InK<sub>2</sub>O<sub>2</sub>Se<sub>2</sub>Tl (No. 25), superlattice with 1/1 periodicity | LAK (remark: doubtful: it includes the strain energy of another functional's geometry) | formation energy -1.05 eV/atom
Al<sub>2</sub>AsSb (No. 115), superlattice with 3/3 periodicity | PBE | formation energy -0.30 eV/atom
Cd<sub>2</sub>HgSe<sub>2</sub>Te<sub>2</sub>Zn (No. 6), superlattice with 1/1 periodicity | PBEsol (remark: doubtful: it includes the strain energy of another functional's geometry) | formation energy -0.39 eV/atom
GeS<sub>2</sub>SiZr<sub>2</sub> (No. 115) | PBEsol | formation energy -1.30 eV/atom
AsP<sub>3</sub>Ta<sub>4</sub> (No. 8) | PBE | formation energy -0.84 eV/atom
platinum diselenide (PtSe<sub>2</sub>), two-dimensional crystal | SCAN (remark: doubtful: it includes the strain energy of another functional's geometry) | formation energy -0.50 eV/atom
BiSbTe3, sheet | LDA (remark: doubtful: it includes the strain energy of another functional's geometry) | formation energy -0.09 eV/atom
HfV<sub>4</sub>Zr (No. 216), superlattice with 1/1 periodicity | WC (remark: doubtful: it includes the strain energy of another functional's geometry) | formation energy 0.03 eV/atom
CsNaS (No. 129) | PET-MAD-S 1.6 (machine-learned potential) | formation energy -1.32 eV/atom
MoTe2, sheet | LDA | formation energy -0.26 eV/atom
AgF<sub>8</sub>RbY<sub>2</sub> (No. 11), superlattice with 2/2 periodicity | PBEsol | formation energy -3.36 eV/atom
Al<sub>4</sub>Co<sub>2</sub>IrNi (No. 123), superlattice with 2/2 periodicity | PBE (remark: doubtful: it includes the strain energy of another functional's geometry) | formation energy -0.66 eV/atom